Computed values

| crystal | case | functional | bond-breaking S···H distance [angstrom] | Mayer bond order of the breaking S–H bond | d(Ru–S) of the forming bond [angstrom] | MBO of the forming Ru–S bond | d(Ru–H) of the forming bond [angstrom] | MBO of the forming Ru–H bond |
|---|---|---|---|---|---|---|---|---|
| transition state of the gas-phase oxidative addition Ru(dmbd)(CO)2 + H2S → RuH(dmbd)(SH)(CO)2 | singlet path; dmbd: 2,3-dimethylbutadiene | ωB97X-D3(BJ) | 1.80 | 0.31 | 2.45 | 0.75 | 1.62 | 0.57 |